{"compound": "Zr2InB2", "space_group": "Cmmm", "method": "r2SCAN+SOC", "formation energy [eV/atom]": -0.75}
{"compound": "LiRhS2", "space_group": "P-3m1", "method": "vdW-DF-cx", "formation energy [eV/atom]": -1.02}
{"compound": "MgPd3Ag2", "space_group": "P-3m1", "method": "r2SCAN+rVV10", "formation energy [eV/atom]": -0.31}
{"compound": "HfPdCuSn", "space_group": "F-43m", "method": "PET-MAD-S 1.6 (machine-learned potential)", "formation energy [eV/atom]": -0.45}